DFT results

According to LDA, CoPt3Si8 (No. 221) has a density of 8.16 g/cm³ and a states at Fermi level of 0.18 per eV per atom.

According to r²SCAN, Ti16Fe15Ge (No. 225) has a shear modulus of 61 GPa and a Young's modulus of 141 GPa.

According to r2SCAN+U, Ca2AgMn2V3O12 (I41/acd) has a largest atomic moment of 4.15 μB, a magnetisation of 0.00 T and a lead of parallel spins over the best other order of -2 meV per magnetic atom.

At the HSE level, Tl3GdI6 (C2) shows a calculated band gap of 3.62 eV.

According to r²SCAN, Co7Ni5 (No. 25) has a shear modulus of 92 GPa and a Young's modulus of 242 GPa.

According to r²SCAN, YPdSi (021) (No. 59) has a work function of 3.08 eV.

At the r²SCAN level, Fe3Ga4Si (No. 2) shows a volume of 13.5 Å³/atom.

At the r²SCAN level, MoSi (No. 198) shows a density of 7.19 g/cm³, an energy above competing phases of 107 meV/atom, a cohesive energy of 5.47 eV/atom and a states at Fermi level of 0.61 per eV per atom.

At the r²SCAN level, Si2Te (No. 59) shows an energy of formation of 0.07 eV/atom.

According to r2SCAN+rVV10, Li10BaMg2 (No. 69) has a net moment of 0.00 μB/atom.

At the r²SCAN level, AgHg2BS4 (No. 31) shows a shear modulus of 22 GPa and a Young's modulus of 58 GPa.

According to r²SCAN, LiSi3P3 (No. 55) has a bulk modulus of 27 GPa.

According to HSE, aluminum phosphate (No. 82) has a calculated least direct gap of 7.64 eV.

At the r2SCAN+U level, CoV3O8 (No. 45) shows a volume of 12.3 Å³/atom.

According to GGA-PBEsol, Ti2Te (100) (No. 62) has a surface energy of 1.10 J/m2.

At the r²SCAN level, H in an interstitial position (H_i) in MoPt3Si4 (No. 62) shows a binding energy of one added H atom of -0.79 eV, a volume that one added H atom takes up of 3.4 Å³ and a change of the cell's net moment with one H atom added of 0.00 μB.

According to r2SCAN+rVV10, LiPdIn4 (I4/mcm) has a net moment of 0.00 μB/atom.

At the r²SCAN level, PmZn2Al2 (No. 139) (remark: 4f levels left out) shows a calculated band gap of 0.00 eV.

At the r2SCAN+U level, Y8ZnNi3F32 (No. 12) (remark: the magnetic order is undecided) shows a net moment of 0.05 μB/atom.

According to r²SCAN, Cu16Zn7MnSn8Se24S8 (No. 1) has a volume of 22.3 Å³/atom.

According to r2SCAN+U, Na2CaV4O12 (No. 125) has an energy of formation of -2.54 eV/atom.

At the r²SCAN level, PrRh2Zn4 (No. 136) shows a bulk modulus of 115 GPa.

According to r²SCAN, Ge32PSe31 (Pm-3m) has a density of 5.68 g/cm³, an energy above competing phases of 105 meV/atom, a cohesive energy of 3.34 eV/atom and a states at Fermi level of 0.12 per eV per atom.

At the r2SCAN+rVV10 level, Co2Nb4S13 (No. 12) shows a density of 4.16 g/cm³, an energy above competing phases of 101 meV/atom, a cohesive energy of 4.91 eV/atom and a states at Fermi level of 0.10 per eV per atom.